Calculated properties

Formula; Case; Method; Remark; Result
pristine TiN(100); "MoCl5 adsorbed on a full inhibitor layer of pentanenitrile (bound by BuCN → C5H8N* + ½ H2; 2.8 per nm²), less one molecule per cell,, 1.78 nm² of surface per supercell"; transition-state theory on optB88-vdW//r2SCAN+rVV10; "not checked against measurements; its electronic state is in doubt; with estimated vibrations"; "Arrhenius activation energy of molecular desorption (400 °C) 4.94 eV; log10 of the rate constant of molecular desorption in s⁻¹ (250 °C) -28.4; log10 of the rate constant of molecular desorption in s⁻¹ (400 °C) -17.7; log10 of the rate constant of molecular desorption in s⁻¹ (550 °C) -11.0"
bare W(110); "reaction Mo(PhEt)2 → C16H19Mo* + H* (by C-H scission; Mo(PhEt)2 = bis(ethylbenzene)molybdenum) at a full inhibitor layer of butanethiol (bound by BuSH → C4H9S* + ½ H2; 6.1 per nm²), less one molecule per cell,, 1.48 nm² cell"; r2SCAN+rVV10; "not checked against measurements; an unconfirmed saddle; the reference layer relaxed to a lower form"; activation barrier (from the adsorbed state) 1.68 eV
amorphous HfO2 with 6.7 OH per nm²; "reaction O-H* + Hf(MeCp)2Me2 → O-Hf(MeCp)Me2* + MeCpH (Hf(MeCp)2Me2 = dimethylbis(methylcyclopentadienyl)hafnium) at a full inhibitor layer of acetylacetone (enol) (bound by Hacac + OH* → C5H7O2* + H2O; 3.3 per nm²), less one molecule per cell,, 1.19 nm² cell, gas at 10 Pa"; transition-state theory on ωB97M-V//r2SCAN+rVV10; "not checked against measurements; from a constrained structure, not a true saddle; one patch of a glass that a learned potential made; with estimated vibrations"; log10 of the rate constant of the reaction from the adsorbed state in s⁻¹ (250 °C) -27.2
bare Cu(111); "reaction Ru(tmm)(CO)3 → Ru(tmm)(CO)2* + CO* (Ru(tmm)(CO)3 = tricarbonyl(trimethylenemethane)ruthenium) at a full inhibitor layer of imidazole (bound by imidazole → C3H3N2* + ½ H2; 6.1 per nm²), less one molecule per cell,, 1.48 nm² cell"; rev-vdW-DF2//r2SCAN+rVV10; "not checked against measurements; a surface atom is drawn up, over an unknown barrier"; reaction energy (from the separated reactants to the adsorbed products) 1.29 eV
OCH3-functionalized α-cristobalite SiO2(101) (4.9 groups nm⁻²); reaction RuO4 → RuO4* (with its Ru=O added across a bond of the surface's Si, which opens), 1.63 nm² supercell, gas pressure 10 Pa; transition-state theory on r2SCAN+rVV10; "this method missed its lab check on sticking probabilities; the product can fall back, so it assumes a further step that takes 1 s; the product is barely a minimum; with estimated vibrations"; "log10 of the net rate per site in s⁻¹, ignoring competing reactions (150 °C) -31.0; log10 of the net rate per site in s⁻¹, ignoring competing reactions (250 °C) -27.7; log10 of the net rate per site in s⁻¹, ignoring competing reactions (350 °C) -25.4; log10 of the net rate per site in s⁻¹, ignoring competing reactions (450 °C) -23.7"
clean Ru(0001) surface; "reaction MoO2Cl2 → MoO2Cl* + Cl* at a full inhibitor layer of acetic acid (bound by AcOH → C2H3O2* + ½ H2; 7.6 per nm²), less one molecule per cell,, 1.57 nm² supercell, gas pressure 10 Pa"; transition-state theory on rev-vdW-DF2//r2SCAN+rVV10; "not checked against measurements; from a constrained structure, not a true saddle; the adsorbed precursor is ionized, so this holds only at about one per cell; the top may be a constrained point on the way into the layer; with estimated vibrations"; log10 of the rate constant of the reaction from the adsorbed state in s⁻¹ (400 °C) 8.9